Computed values

When Ag2MnS3 (Cc) is calculated with r²SCAN, the electrons per atom (filled shells, Ag 4d) is 9.7, the band centre from the Fermi level (filled shells, Ag 4d) is -3.65 eV, the electrons per atom (filled shells, Mn 3d) is 5.3, the band centre from the Fermi level (filled shells, Mn 3d) is -3.07 eV, the electrons per atom (filled shells, S 3p) is 4.8 and the band centre from the Fermi level (filled shells, S 3p) is -3.22 eV.